DFT results

crystal & space group & method & average volume per atom [Å³ per atom] \\
\hline
Lu$_{3}$O$_{4}$ & C2/m, #12 & DFT-r2SCAN & 14 \\